Computed values

At the PBEsol on HSE06 geometries level, the (Nb_{Hf}–H_{i}) defect complex in baddeleyite-type hafnium(IV) oxide (charge +1, spin 1/2, about C1 symmetry, nucleus: Nb with 7 O at 2.05 to 2.20 Å and 1 H at 2.33 Å, part of the defect and with the most spin) (remark: transition-metal guests' couplings missed their lab check; the orbital term is left out, and may be large) shows a dipolar ⁹³Nb hyperfine coupling T (A∥ = A_iso + 2T) of -92.5 MHz.
According to PBEsol on HSE06 geometries, the (Nb_{Zr}–Sc_{Zr}) defect complex in monoclinic zirconium(IV) oxide (charge -1, spin 1/2, about C1 symmetry, nucleus: Nb with 7 O at 1.96 to 2.31 Å, part of the defect and with the most spin) (remark: transition-metal guests' couplings missed their lab check; the orbital term is left out, and may be large) has a dipolar ⁹³Nb hyperfine coupling T (A∥ = A_iso + 2T) of 93.5 MHz.
At the DD-PBE0 on HSE06 geometries level, the point defect Nb_{Mg} in magnesium monoxide (charge +1, spin 1, about D4h symmetry, nucleus: Nb with 6 O at 2.11 to 2.18 Å, part of the defect and with the most spin) (remark: transition-metal guests' couplings missed their lab check; the orbital term is left out, and may be large) shows a dipolar ⁹³Nb hyperfine coupling T (A∥ = A_iso + 2T) of 49.0 MHz.
At the PBEsol on HSE06 geometries level, Nb on Ga's site in wurtzite GaN (P63mc) (charge 0, spin 1, about C3v symmetry, nucleus: Nb with 4 N at 2.06 to 2.16 Å, part of the defect and with the most spin) (remark: transition-metal guests' couplings missed their lab check; the orbital term is left out, and may be large) shows a dipolar ⁹³Nb hyperfine coupling T (A∥ = A_iso + 2T) of 22.0 MHz.